compound, symmetry, method, cell volume per atom [A^3/atom]
Zr2Ti2PdAu, I-4m2, r2SCAN, 19
Hf2Sb, "I4/mmm, tetragonal", r2SCAN, 22
FeSc2Ge2, Immm, r2SCAN, 18
TiSi2C3, "Imm2, orthorhombic", PET-OMat-S+D3(BJ) (machine-learned potential), 11